DFT results

| Crystal | System | Method | Remark | Result |
|---|---|---|---|---|
| amorphous Ga-Zn oxide (Ga:Zn = 2:1) | Ga atom (bonded to 4 O; 3.39 Å from the defect) at an O vacancy with one H 2.6 Å away (charge -1; as H on metal; the missing O was bonded to 3 Ga; the metals nearest to the vacant site are Ga at 1.4 Å, Ga at 1.6 Å, Ga at 2.2 Å, Ga at 3.4 Å and Zn at 3.4 Å) | DFT (r2SCAN) | such values missed their lab check; a learned potential made the glass; metals trap two of the electrons | quadrupole interaction constant C_Q of the ⁷¹Ga nucleus 19.2 MHz; EFG tensor asymmetry 0.62 |
| CH2C(CH2)NCH on the Ni/Si-terminated NiSi(010) surface (b < a < c setting) | - | rev-vdW-DF2 | this method missed its lab check | formation energy referenced to gas-phase CH4, NH3 and H2 3.62 eV |